Calculated properties

When Ga(NH$_{3}$)$_{3}$F$_{3}$ (P2$_{1}$/c) is calculated with G0W0 with the Bethe-Salpeter equation (from r2SCAN), the calculated G0W0+BSE optical gap is 8.08 eV, the energy of the lowest-lying direct excitonic state at the G₀W₀+BSE level is 8.11 eV and the calculated binding energy of the exciton associated with the optical gap is 0.99 eV.